First-principles data

crystal & symmetry & method & largest spin moment on one atom [μB] \\
\hline
K2NiVF7 & Imma & PBE+U & 1.910 \\
K2NaMoF6 & Fm-3m & WC & 1.662 \\